K2Na6Ni5O10 [Cm]; PBE+U; largest local spin magnetic moment μ_spin 1.730 μ_B